Calculated properties

Pt5SnSb (P4/mmm), neutral Pt vacancy (10-fold site), 28-atom cell, from the pure elements by DFT-PBEsol → E_f 0.76 eV
HfZr6N7 (C2/m), neutral O in an interstitial position, 28 atoms per supercell, pure elements as reference by hybrid DFT (HSE06) (remark: doubtful: it includes the strain energy of another functional's geometry) → E_f -0.59 eV
HgZnSe2 (Pmn21), neutral F in an interstitial position, 32 atoms per supercell, pure elements as reference by PET-MAD-S 1.6+D3(BJ) (machine-learned potential) → E_f -1.99 eV
ZrTaC2 (P3m1), neutral C-site vacancy (site 3 of 6), 36 atoms per supercell, pure elements as reference by PET-MAD-S 1.6 (machine-learned potential) → E_f 0.98 eV
CdSn2S3 (Imm2), neutral Cd vacancy, 30-atom cell, from the pure elements by DFT (r2SCAN) (remark: doubtful: it includes the strain energy of another functional's geometry) → E_f 1.81 eV
Ag2ZnAsS4 (I-4), neutral Ag-site vacancy (site 1 of 2), 32 atoms per supercell, pure elements as reference by MACE-MPA-0 (machine-learned potential) → E_f 0.27 eV
HgMnF6 (R-3), neutral Hg vacancy, 32-atom cell, from the pure elements by DFT-PBEsol → E_f 4.02 eV
ScRhNi4 (F-43m), neutral Sc-on-Rh antisite, 24-atom cell, from the pure elements by TPSS (remark: doubtful: it includes the strain energy of another functional's geometry) → E_f -1.61 eV
K2NaRhH6 (P-3m1), neutral K-site vacancy, 30 atoms per supercell, pure elements as reference by SevenNet-l3i5 (machine-learned potential) → E_f 1.18 eV
La3Ru2 (R-3c), neutral H in an interstitial position, La-rich environment, 30 atoms per supercell by optB88-vdW (remark: doubtful: it includes the strain energy of another functional's geometry) → E_f 0.29 eV
CaPbHf2O6 (Imm2), neutral Ca-on-Pb antisite, 40-atom cell, from the pure elements by r2SCAN+rVV10 → E_f -4.35 eV
In2PSb (P3m1), neutral Sb-site vacancy (site 2 of 3), 36 atoms per supercell, pure elements as reference by PBEsol+D3(BJ) (remark: doubtful: it includes the strain energy of another functional's geometry) → E_f 1.90 eV
HfTi3C2N2 (R-3m), neutral Ti-site vacancy (next to 3 C and 3 N), 32 atoms per supercell, pure elements as reference by DFT (r2SCAN) → E_f 6.14 eV
BaSrZnWO6 (F-43m), neutral Zn antisite on the Sr site, 40 atoms per supercell, pure elements as reference by r2SCAN+rVV10 (remark: doubtful: the cell's symmetry or starting geometry may have kept it from a lower structure) → E_f 7.51 eV
Ca3Ir2B (C2/c), neutral Ca-site vacancy (3-fold site), 24 atoms per supercell, pure elements as reference by PET-OMAD-S (machine-learned potential) → E_f 2.35 eV
In3Ga5Se6S2 (Pm), neutral S-site vacancy (next to 3 Ga), 32 atoms per supercell, pure elements as reference by MACE-MPA-0 (machine-learned potential) (remark: doubtful: it includes the strain energy of another functional's geometry) → E_f 2.88 eV